Calculated properties

PBEsol ΔSCF on r2SCAN+rVV10 geometries predicts that a surface Hf atom (bonded to 6 O, and to O of the adsorbate; 3.1 Å below the adsorbate-free surface's top heavy atom) beside the adsorbed product of the step O-H* + AlMe2(OiPr) → O-AlMe(OiPr)* + CH4 on amorphous HfO2 with 6.7 OH per nm² (coverage 0.84 per nm²) (remark: its lab check passed, but had no case like this; one small patch, and a learned potential made the glass; the product may have lower forms; less sure for a transition metal in a compound) has a ΔE_B(Hf 4f7/2) relative to the substrate line of 0.51 eV.